crystal; space group; method; G [GPa]; elastic modulus [GPa]; Poisson's ratio (μ); ρ_calc [g cm⁻³]; bulk modulus under hydrostatic loading [GPa]; universal anisotropy factor A_U
Bi2CoSnO6; P21/c; r2SCAN+U; 58.6; 156; 0.33; 8.93; 154; 0.33